HSE06 ΔSCF on r2SCAN geometries gives an O atom (neighbours Ga at 1.86 Å (which has 4 O), Zn at 2.02 Å (4 O), In at 2.19 Å (5 O), In at 2.26 Å (6 O); 2.57 Å from the defect) at an O vacancy (charge 0; the missing O was bonded to 2 In, 1 Ga and 1 Zn; nearest metals In at 2.1 Å, Zn at 2.2 Å, In at 2.3 Å, Ga at 2.4 Å and Zn at 3.3 Å) in amorphous-phase InGaZnO4 (remark: not checked against measurements; a learned potential made the glass) an O 1s core-level binding energy shift relative to the O average in the defect-free film of 1.04 eV.

GGA-PBEsol gives the band of the umbrella of CH3 bonded to N (2 modes per cell) at the reacting site after the step O-H* + Mo(NtBu)2(NMe2)2 → O-Mo(NtBu)2(NMe2)* + HNMe2 on SiO2(101) (α-cristobalite, 4.9 single silanols/nm²) (1.6 nm² surface cell) (remark: not checked against measurements; the product may have lower forms; rough, from few k-points) an infrared intensity per cell, sum of the two in-plane polarizations of 4.2 km/mol.

r2SCAN+rVV10 predicts that the reaction OH* + MeSO3H → O3SMe* + H2O (MeSO3H = methanesulfonic acid) on amorphous HfO2 with 6.7 OH per nm² (1.19 nm² cell) (remark: not checked against measurements; one patch of a glass that a learned potential made; other bonds change too) has a ΔEr for non-interacting reactants going to non-interacting products of -0.12 eV and a desorption energy of the gaseous by-product of 2.03 eV.

r2SCAN ΔSCF on r2SCAN+rVV10 geometries gives a C atom (in C3H7Cl2Si; bonded to 2 H and 2 C) of the adsorbed product of the step Si-H* + Si(nPr)Cl3 → Si-Si(nPr)Cl2* + HCl on Si(100)-(2×1):H with H–Si–Si–H dimers (at a coverage of 0.85/nm²) (remark: not checked against measurements; the product may have lower forms) a core-level C 1s binding-energy shift (relative to C bonded to 2 H and 2 C in gaseous Si(nPr)Cl3) of -1.52 eV, an initial-state part of the C 1s shift (relative to C bonded to 2 H and 2 C in gaseous Si(nPr)Cl3) of -0.12 eV and a final-state (screening) part of the C 1s shift (relative to C bonded to 2 H and 2 C in gaseous Si(nPr)Cl3) of -1.40 eV.

r2SCAN+rVV10//rev-vdW-DF2 predicts that the reaction Ru(cod)(CO)2* → Ru(cod)(CO)* + CO* on Ru(0001) (cod: 1,5-cyclooctadiene) (remark: the same calculation in rev-vdW-DF2 missed its lab check) has an Ea from the adsorbed reactant of 0.54 eV.

detailed balance with unit sticking on rev-vdW-DF2 predicts that CH3F adsorbed on Mo(110) (remark: this method missed its lab check on binding energies) has a log10 k_des(200 °C) in s⁻¹ of 11.6, a log10 k_des(300 °C) in s⁻¹ of 12.1 and a log10 k_des(400 °C) in s⁻¹ of 12.3.